Simulation summary

Compound & Space group & System & Method & Remark & Result \\
\hline
second transition state in the aqueous oxidation of the Si-Ge bond of Si(OH)3-GeH3 (a cluster model of SiGe) by peracetic acid with HF & - & 3 further explicit waters, etchant at 1 mol/L, its parts already together, multistep oxidation; at this point: Ge-O forms, Si-Ge breaks and O-O breaks & B3LYP-D4/C-PCM & - & Si-Ge distance (bond to the leaving group) 2.485 Å; magnitude of the imaginary frequency 434 cm-1 \\
otherwise Cl-terminated Ge(001)-(2×1) & - & reaction C2H2(g) → C2H2* (addition to dangling bonds; one C atom bonds to each site) at the two atoms of one dimer (bare Ge and bare Ge), lateral cell area of 2.56 nm² & rev-vdW-DF2//r2SCAN+rVV10 & not checked against measurements & adsorption energy before reaction (negative if bound) -0.78 eV; reaction energy (from the separated reactants to the product) -1.80 eV \\
PtAl₂ & #225 & C1 (fluorite) structure, fully relaxed tensile deformation in the [211] direction & r2SCAN & - & distance between the Al-Al neighbours that the load stretches most (at 0% tensile strain) 2.949 Å; distance between the Al-Al neighbours that the load stretches most (at 1% tensile strain) 2.978 Å; distance between the Al-Al neighbours that the load stretches most (at 2.5% tensile strain) 3.024 Å; distance between the Al-Al neighbours that the load stretches most (at 5% tensile strain) 3.119 Å; distance between the Al-Al neighbours that the load stretches most (at 6.2% tensile strain) 3.194 Å \\
gas-phase dissociative electron attachment e⁻ + SbMe2(tBu) → SbMe(tBu) + CH3⁻ & - & - & PBE0-D3(BJ)//ωB97X-D3(BJ) & not checked against measurements & thermochemical threshold energy at 0 K 2.55 eV \\
amorphous mixed oxide of indium, gallium and zinc in the atomic proportions 2:1:3 & - & O atom (of a hydroxyl; neighbours Zn at 2.07 Å (which has 5 O), In at 2.23 Å (6 O), In at 2.30 Å (6 O); H at 0.986 Å; 0.99 Å from the defect) at interstitial H (charge +1; as a hydroxyl; nearest metals In at 2.3 Å, Zn at 2.5 Å, In at 2.6 Å, Zn at 3.0 Å and In at 3.1 Å), convolved with a 1 eV broadening function, energies calibrated on the observed peak of ZnO & r2SCAN with a full core hole & such values missed their lab check; a learned potential made the glass & onset of the O K-edge absorption (where the cross-section reaches 0.25 Mb) 533.75 eV; centroid of the O K-edge absorption (over 528 to 548 eV) 539.00 eV; peak energy of the O K-edge absorption (1st of 2 peaks) 536.4 eV; peak energy of the O K-edge absorption (2nd of 2 peaks) 539.1 eV \\
Ru2Si & Pnma & free-standing 0.8 nm thick (010) film, 4 atomic layers & PBEsol on rescaled r2SCAN geometries & this method missed its lab check on elements' work functions & work function 4.88 eV \\
hydroxylated α-Al2O3(0001), with 15.3 bridging OH per nm² & - & reaction O-H* + Sn(iPr)(NMe2)3 → O-Sn(iPr)(NMe2)2* + HNMe2 (first ligand exchange), 1.37 nm² cell & HSE06-D3(BJ)//r2SCAN+rVV10 & not checked against measurements; includes a rearrangement after desorption & desorption energy of the gaseous product -0.68 eV \\
tetragonal polymorph of Hf₀.₅Zr₀.₅O₂ (P42/nmc) with 3.12% of its cation sites taken by Mg and 6.25% by Ta & - & zero stress, one Zr₁₅Hf₁₄Ta₂MgO₆₄ special quasirandom structure (SQS) & r2SCAN+rVV10 & not checked against measurements; the tetragonal cell is distorted, and is tetragonal only on average; the atoms moved further after the cell was relaxed, which leaves some stress & mean optical permittivity 4.92 \\
V_O near the Si₄O₅N₂/Si(001) interface & - & 4.8 Å deep in the a-Si₄O₅N₂ layer measured from interface 2, bonded to 2 Si & HSE06 & one site in one model; the carrier is trapped on other atoms nearby; its rebonding leaves an atom further out short of a bond; not converged with the cell's size; this method missed its lab check & effective correlation energy U (charge +1) -0.94 eV \\
HCOOH adsorbed on GaN(0001) with NH₂ on 3/4 of the top Ga atoms and NH₃ on the remaining 1/4 & - & associative (non-dissociative) adsorption at 0.95 nm⁻² & r2SCAN+rVV10 & the slab has an unscreened polarization field; at best metastable, as a reacted form is lower in r2SCAN+rVV10 & shortest hydrogen bond (O-H···N, from the adsorbate's H to the acceptor) 1.64 Å; largest change in O-H bond length on adsorption 0.069 Å; largest change in C-O bond length on adsorption -0.029 Å; largest change in C-H bond length on adsorption 0.003 Å \\
wurtzite GaN with Ca on 12.5% of the cation sites and Ge on 12.5% of the cation sites & - & stress-free, one quasi-random Ga36Ca6Ge6N48 cell, lowest unconstrained path found for polarization reversal in 48 formula units & HSE06 on r2SCAN+rVV10 geometries & - & calculated band gap (at the transition state) 2.37 eV \\
a-Si₂N₂O whose surface holds 1.7 NH₂, 3.4 OH and 3.4 NH per nm² & - & C atom (bonded to 3 F and C; one of 2 alike) of intact adsorbed hexafluoroacetylacetone (enol), θ = 0.85 nm⁻² & r2SCAN ΔSCF on r2SCAN+rVV10 geometries & not checked against measurements; one small patch, and a learned potential made the glass; the surface is metastable, as it has a lower form; at best metastable, as a reacted form is lower & core-level C 1s binding-energy shift (relative to C bonded to 3 F and C in gaseous Hhfac, a mean over 2 such atoms) -1.57 eV; initial-state part of the C 1s shift (relative to C bonded to 3 F and C in gaseous Hhfac, a mean over 2 such atoms) -0.65 eV; final-state (screening) part of the C 1s shift (relative to C bonded to 3 F and C in gaseous Hhfac, a mean over 2 such atoms) -0.92 eV \\
the gas-phase protolysis SiBr2(OCH3)2 + CH3OH → SiBr(OCH3)3 + HBr & - & - & PW6B95-D3(BJ)//ωB97X-D3(BJ) & the same calculation in ωB97M-V missed its lab check on activation energies & activation enthalpy at 298 K (from separated reactants, singlet path) 42.2 kJ/mol \\
ordered In₀.₂₅Al₀.₇₅As & #215 & Zr_In, atomically ordered alloy & HSE06 & less sure for a partly filled d or f shell; this method missed its lab check & transition level above valence band (+1/0) 1.39 eV; transition level below conduction band (+1/0) 0.76 eV \\
ZnInGaO4 & R3m & Pb on In's site, ordered model, charge +1, no free-carrier scattering, 1e20 defects/cm³ & HSE06 (partly with r2SCAN force constants) + T-matrix and Boltzmann transport & the same calculation in r2SCAN missed its lab check on dopants that give free carriers; the defect's scattering is probably a little low; the real, disordered material conducts heat much less well & mean phonon-defect scattering rate from the force-constant change alone (0.5 THz) 0.0038 ns⁻¹; mean phonon-defect scattering rate from the force-constant change alone (1 THz) 0.051 ns⁻¹; mean phonon-defect scattering rate from the force-constant change alone (1.5 THz) 0.24 ns⁻¹; mean phonon-defect scattering rate from the force-constant change alone (2 THz) 0.59 ns⁻¹; mean phonon-defect scattering rate from the force-constant change alone (3 THz) 28 ns⁻¹; mean phonon-defect scattering rate from the force-constant change alone (4 THz) 16 ns⁻¹ \\
zinc-blende BN & - & B_N, charge -1, spin 1/2, about C3v symmetry, nucleus: B with 4 B at 1.60 to 1.73 Å, part of the defect and with the most spin & HSE06 & in a test radical the isotropic part was over 25% off the all-electron value & isotropic ¹¹B hyperfine coupling a 1.56 MHz; axial ¹¹B hyperfine coupling b (A∥ = a + 2b) 32.2 MHz \\